transition-state theory on optB88-vdW//r²SCAN+rVV10 (no better than guessing on published processes) run on bare Ru(0001) versus amorphous HfO2 with 6.7 OH per nm², initial uptake of HfCl4 after the inhibitor trimethylamine (100 Pa; a full layer wherever it stays), precursor at 10 Pa (remark: r2SCAN+rVV10 missed its lab check on sticking probabilities; first steps on ideal surfaces, not a film's selectivity; one patch of a glass that a learned potential made; the limits are for a further step that takes 1 s or no time; this approach missed its lab check on selectivity; uptake on HfO2 may be too high; uptake on Ru(0001) is rough) finished: lower limit of log_10[R_uptake(Ru(0001))/R_uptake(HfO2)] at 350 °C = -4.0, upper limit of the common logarithm of the uptake rate on Ru(0001) divided by that on HfO2, 350 °C = -2.1